We ran PBEsol on MgCdTeS in Pm and found that its cell volume per atom is 28 Å^3/atom.
When MgHfN2 in Pnma is calculated with PBEsol, the min. optical phonon freq. at Γ (imag. as negative) is 80.02 1/cm, the average κ_L at 300 K is 24.20 W m-1 K-1 and the directionally averaged lattice thermal conductivity at 300 K without isotope scattering is 24.59 W m-1 K-1.
When Cu2O in Pn-3m is calculated with PBEsol, the min. optical phonon freq. at Γ (imag. as negative) is 67.88 1/cm.
We ran r2SCAN on YTiB4 in Immm (lattice parameters set to YZrB4 values) and found that its bulk resistivity at room temperature is 17 μΩ cm.
We ran r2SCAN on delafossite ScCuO2 in R-3m ([0001] axis strained uniaxially by -2.4%) (remark: without LO-TO splitting) and found that its highest Γ-point phonon frequency is 734 1/cm.
When NaPtPS2O2 in Ima2 is calculated with PBEsol, the K_0 is 21 GPa.
When HgCd3STe3 in R3m is calculated with PBEsol, the K_0 is 44 GPa.
When MgC2 in C2/m is calculated with HSE06, the theoretical min. direct gap is 4.829 eV.